Computed values

Crystal & System & Functional & Remark & Quadrupole coupling C_Q of ¹⁷O [MHz] & Field-gradient asymmetry η \\
\hline
InGaZnO4 (amorphous) & O atom (bonded to 1 In, 1 Ga and 1 Zn; 3.47 Å from the defect) at an O vacancy holding one H (charge -1; as H on metal; the missing O was bonded to 3 In and 1 Ga; nearest metals Ga at 2.0 Å, Ga at 2.2 Å, In at 2.3 Å, In at 2.3 Å and In at 2.9 Å) & r2SCAN & such values missed their lab check; a learned potential made the glass; metals trap two of the electrons, and in HSE06 such forms are almost never as stable as charge +1; includes a lasting rearrangement of the glass & 5.14 & 0.62 \\